DFT results

r2SCAN with HSE06 band edges predicts that Li on Ca's site in Ba2CaC6O6N6 (space group R-3) (remark: further charges may be stable) has a no. of unpaired electrons for defect charge 0 of 1 and a no. of unpaired electrons for defect charge -1 of 0.00. HSE06 predicts that F incorporated on the O sublattice in palladium(II) selenate (PdSeO4) (space group C2/c) (site 8f at 0.18 0.08 0.78) has a (-1/0) thermodynamic transition level above the valence band edge of 1.25 eV and a (-1/0) thermodynamic transition level below the conduction band edge of 2.05 eV.